Simulation summary

| compound | symmetry | case | functional | EA [eV] |
|---|---|---|---|---|
| Cs2SnHg2Te4 | C2/m | (010) surface, 9.4 Å film | r2SCAN | 3.0 |